First-principles data

Mg1 Y1 Zn1 in P6̄2m, (101̄0) face, d_slab = 6.4 Å
functional: vdW-DF-cx
work function: 2.43 eV

Ga7AlN5P3 in Pm, neutral Ga vacancy (site 1 of 7), 32-atom cell
functional: r2SCAN
remark: doubtful: the moment doesn't fit the electron count, so bands are partly filled on this k-mesh
net spin moment of the cell: 0.880 μB
largest spin moment on one atom: 0.389 μB